Simulation summary

crystal, space group, functional, remark, B0 [GPa], observed
MgNa2SiSe4, I-42m, DFT (PBEsol), -, 33, -
Ba₂PdF₆, "I4/mmm, no. 139", MACE-MPA-0 (machine-learned potential), doubtful: it relaxed to a cell whose proportions differ from the given one's by over 8%, 48, -
SrMg₅, "P6/mmm, no. 191", HSE12s, -, 30, -
MgCd2HgS4, P3m1, PET-OMat-S (machine-learned potential), -, 53, -
CaNi₃SiGe₃O₁₂, "R3̄, no. 148", PET-OMat-S (machine-learned potential), -, 202, -
Mn₂FePtNi₈, "Cm, no. 8", PET-OMat-S (machine-learned potential), -, 182, -
Au4Cu, I4/mmm, MACE-MPA-0 (machine-learned potential), -, 133, -
half-Heusler LiInSn, "F4̄3m, no. 216", DFT (PBEsol), -, 40, -
Hf₂NbGa₂, "P4/mbm, no. 127", HSE06 hybrid DFT, -, 143, -
Ca₂Pd₄AgSb₃, "P4̄m2, no. 115", PET-OMat-S (machine-learned potential), -, 80, -
Pt2Ir3Al5, P4/mmm, MACE-MPA-0 (machine-learned potential), -, 242, -
BaPtN, P42/mmc, r2SCAN meta-GGA, -, 101, -
PdCu₂Sn₄, "C2/m, no. 12", PET-OMAD-S (machine-learned potential), -, 85, -
ScMn₂Zn₄, "I4/mmm, no. 139", DFT (PBEsol), not the ground state, 89, -
V₂Pd₃, "I4/mmm, no. 139", PET-MAD-S 1.6 (machine-learned potential), -, 184, -
SrMn₂F₆, "P3̄1m, no. 162", PET-OMat-S (machine-learned potential), -, 60, -
K2CdCl4, C2/m, r2SCAN meta-GGA, -, 21, -
K₄HClBr₂, "P2/m, no. 10", DFT (PBEsol), -, 15, -
Co3AgAu2Sb6, R-3, PET-OMat-S (machine-learned potential), -, 92, -
MoCrGaC, "P3̄m1, no. 164", DFT (PBEsol), -, 197, -
Cr₄AgCdSe₈, "F4̄3m, no. 216", PET-OMat-S (machine-learned potential), -, 64, -
Re₅Al, "Cmmm, no. 65", SevenNet-l3i5 (machine-learned potential), -, 298, -
W₃Hf₂Ta₃C₈, "P2/m, no. 10", MACE-MPA-0 (machine-learned potential), -, 362, -
rock-salt InAs, -, HSEsol, -, 79, "bulk modulus = 40.6 GPa (rock-salt, high-pressure phase, extrapolated to zero pressure, EDXD)"